Calculated properties

InGaZnO4 in the amorphous phase, Ga atom (neighbours O at 1.81, 1.82, 1.85 and 1.87 Å; nearest metal Zn at 2.86 Å), undefected host, quenched structure no. 5 by HSE06 ΔSCF on r2SCAN geometries (remark: not checked against measurements; a learned potential made the glass) => Ga 2p core-level shift (CLS) from the mean Ga binding energy in the pristine film -0.03 eV
initially bare GaAs(110), after adsorbing 2.2 HF per nm², removal of one surface atom as GaF3(g), 1.35 nm² cell by rev-vdW-DF2//r2SCAN+rVV10 (remark: not checked against measurements; an upper bound) => minimum removal energy over the sites sampled, any ligands coming from the surface 2.85 eV
clean Si(111)-2×2 with adatoms, band of the rock of SiH2 bonded to Cl and Si (mixed with the motion of the slab's own bonds; one mode per cell) at the reacting site after the step SiH2Cl2(g) → SiH2Cl* + Cl* (at an adatom and the nearest rest atom (bare Si and bare Si)), 1.5 nm² cell by rev-vdW-DF2 (remark: the product may have lower forms) => ν̃_harm 465 cm^-1
gaseous NH2, name: amino radical by ωB97X-D3(BJ) => Hirshfeld atomic charge of N -0.22 e, Hirshfeld (stockholder) charge of each H atom 0.11 e, integrated spin density on the N atom (Hirshfeld partitioning) 0.91, Hirshfeld spin population ρ_spin of each H 0.04
Cl-covered Ge(001)-2×1, reaction SiH3(g) + Cl* → SiH3Cl(g) (abstraction by a radical) at a surface Ge atom, 2.56 nm² supercell by r2SCAN+rVV10 (remark: not checked against measurements; an electron probably moves on adsorption; the surface has already gained unpaired spins) => pre-reaction adsorption energy, negative when bound -0.76 eV
near-interface Al_Ga with added F in a-SiO2/a-InGaZnO4 (model 2), 6.4 Å into the a-InGaZnO4 from interface 1 by HISS (remark: one site in one model; the passivant doesn't stay bonded at the defect; not checked against measurements) => Eb(F) at constant q = 0 (vs. free F atom, Eb > 0 means bound) 1.64 eV, energy released on binding a free F atom, with the Fermi level at the conduction-band minimum of amorphous InGaZnO4 3.92 eV
amorphous SiO2 surface with 4.1 OH groups per nm², band of the rock of CH3 bonded to N (mixed with the antisymmetric deformation of CH3 bonded to N; the highest in wavenumber of 4 such; one mode per cell) at the reacting site after the step O-H* + O-Hf(C5H5)(NMe2)2* → (O)2Hf(C5H5)(NMe2)* + HNMe2 (earlier: HfCp(NMe2)3 binds at O-H and loses NMe2 as HNMe2), 1.5 nm² surface cell by rev-vdW-DF2 (remark: such values missed their lab check in r2SCAN+rVV10; one small patch, and a learned potential made the glass; the product may have lower forms) => ν̃_harm 1221 cm^-1
Ni2Al3 (P-3m1), (0001) surface, outer planes as cut: Al/Ni/Al/Al at depths of 0.0/0.7/1.7/3.2 Å, axes: 4.0 × 4.0 × 4.9 Å by optB88-vdW//rev-vdW-DF2 (remark: not checked against measurements) => E_surf (at mid-range chemical potentials) 1.9 J/m2
Si-alloyed polar Pca2₁ Hf0.5Zr0.5O2 with Si on 6.25% of cation sites, Hf15Zr15Si2O64 SQS (one configuration), (111) film, in-plane strain -2% biaxial, single domain, long axis labelled 1, polarization axis labelled 3 with its sense taken from the fluorite parent by r2SCAN (remark: not checked against measurements) => stiffness tensor element c44 81 GPa, stiffness tensor element c55 28 GPa, stiffness tensor element c66 86 GPa
In-Zn-O in the amorphous phase (In:Zn at. ratio 1:1), O atom (neighbours Zn at 2.05 Å (which has 4 O), In at 2.13 Å (5 O), In at 2.13 Å (5 O), In at 2.14 Å (6 O); 2.67 Å from the defect) at an O vacancy (charge 0; the missing O was bonded to 3 In and 1 Zn; nearest metals Zn at 1.9 Å, In at 2.1 Å, In at 2.2 Å, In at 2.7 Å and Zn at 3.3 Å) by r2SCAN with a full core hole (remark: such values missed their lab check; a learned potential made the glass; the structure isn't a minimum in HSE06; it may ionize in a larger cell) => O K-edge XAS onset shift vs. the same atom in the defect-free structure -0.68 eV, O K-edge absorption centroid shift relative to the same atom without the defect -0.06 eV
aqueous conversion of [Ce(HO2)(OH)(H2O)5]⁺ (dodecahedral, doublet, ligand bound by 1 O and 1 OH, protonated at coordinated O) to [Ce(HO2)(OH)(H2O)4]⁺ (pentagonal bipyramidal, doublet, ligand bound by 1 O and 1 OH, protonated at coordinated O), balanced by liquid water; ligand, in any protonation state: peroxide by ωB97M-V/SMD//B3LYP-D4 with 12 explicit outer waters and a learned potential's vibrations (remark: not checked against measurements; unsure by about 10 kJ/mol) => ΔG°(25 °C) 16.0 kJ/mol
the aqueous cleavage of the Si-O bond of Si(CH3)3-OSi(OH)3 (a cluster model of a silylated oxide or low-k film) by water (helped by ethylenediamine), 3 further explicit waters, etchant at 1 mol/L, associative path by ωB97M-V/C-PCM//B3LYP-D4 (remark: this method missed its lab check; the change with temperature is unreliable) => log₁₀(k_TST/s⁻¹) per bond (80 °C, [etchant] = 1 M) -3.3
amorphous In-Ga-Zn-O (In:Ga:Zn = 4:1:1), In atom (neighbours O at 2.07, 2.11, 2.13, 2.19 and 2.27 Å; nearest metal In at 3.13 Å; 3.12 Å from the defect) at interstitial H (charge +1; as a hydroxyl; nearest metals In at 2.7 Å, In at 2.8 Å, In at 2.9 Å, In at 3.0 Å and In at 3.1 Å) by LAK on r2SCAN geometries (remark: such values missed their lab check, which had only other elements; a learned potential made the glass; includes a lasting rearrangement of the glass) => ¹¹⁵In nuclear quadrupole coupling constant (C_Q) 291 MHz, asymmetry parameter of the nuclear quadrupole interaction 0.66
amorphous In-Ga-Zn-O (In:Ga:Zn = 2:3:1), O atom (bonded to 1 In and 2 Ga; 3.42 Å from the defect) at interstitial H (charge +1; as a hydroxyl; nearest metals Ga at 2.4 Å, In at 2.6 Å, In at 2.9 Å, Zn at 3.0 Å and Ga at 3.1 Å) by r2SCAN (remark: not checked against measurements; a learned potential made the glass; includes a lasting rearrangement of the glass; without the cell's charged background, about 0.2 eV higher per unit of positive charge; with the core hole its sign may differ) => initial-state O 1s binding energy relative to the average for oxygen in the defect-free film 0.41 eV, O 1s binding energy shift without final-state effects, relative to the same atom in the absence of the defect 0.11 eV
gaseous AlCl2Br, name: bromodichloroaluminium by ωB97X-D3(BJ) => ω_harm (mode 1 of 6, numbered by increasing wavenumber) 120 cm^-1, ω_harm (mode 2 of 6, numbered by increasing wavenumber) 133 cm^-1, ω_harm (mode 3 of 6, numbered by increasing wavenumber) 196 cm^-1, ω_harm (mode 4 of 6, numbered by increasing wavenumber) 333 cm^-1, ω_harm (mode 5 of 6, numbered by increasing wavenumber) 578 cm^-1, ω_harm (mode 6 of 6, numbered by increasing wavenumber) 634 cm^-1
electron-induced heterolytic dissociation Co(CO)2(NO) → Co(CO)(NO)⁻ + CO⁺ in the gas phase by CCSD(T)//ωB97X-D3(BJ) (remark: not checked against measurements; some of this molecule's thresholds have a large triples correction) => thermochemical reaction threshold ΔE(0 K) 14.08 eV